{"compound": "Al1 N8 Sc4 Y3", "space_group": "Pmmm", "method": "PBEsol", "remark": "doubtful: the gap is so narrow that the bands may be crossed or inverted", "calculated band gap [eV]": 0.0}
{"compound": "Ge1 Se2 Sn1", "space_group": "Cm", "method": "HSE06@PBE", "calculated smallest direct gap [eV]": 0.279}
{"compound": "SrPbHf2O6", "space_group": "P42/mcm", "method": "PBEsol", "mean electron effective mass [electron masses]": 0.69}
{"compound": "IrPtSi2", "space_group": "Pmm2", "method": "PBEsol", "remark": "doubtful: it includes the strain energy of another functional's geometry", "formation energy [eV per atom]": -0.6}
{"compound": "Hf1 Pt1 S2 Se2", "space_group": "P-3m1", "method": "HSE06@PBE", "calculated band gap [eV]": 0.7}
{"compound": "CuAu-ordered Ga₂PAs", "space_group": "P-4m2", "method": "GFN1-xTB (tight binding)", "shear modulus (Hill average) [GPa]": 32.65, "Young's modulus (Hill average) [GPa]": 83.52, "elastic constant C11 [GPa]": 112.3, "elastic constant C12 [GPa]": 29.88, "elastic constant C13 [GPa]": 46.94, "elastic constant C33 [GPa]": 94.23}
{"compound": "Ag2 Ba2 P1 Sb1", "space_group": "P-6m2", "method": "PBEsol", "formation energy [eV per atom]": -0.8}
{"compound": "Co4NiSi10", "space_group": "Immm", "method": "r2SCAN", "formation energy [eV per atom]": -0.4}